2×1-reconstructed clean Ge(001), reaction Si4H10(g) → Si2H5* + Si2H5* (dissociative adsorption; the two halves go to facing atoms of two dimer rows) at whichever two nearby dimer atoms give the lowest path (bare Ge and bare Ge), 2.56 nm² surface cell by r²SCAN+rVV10 => shorter of the two new Si-Ge bond distances in the product 2.38 Å, r(Si-Ge) of the longer of the two newly formed bonds in the final state 2.40 Å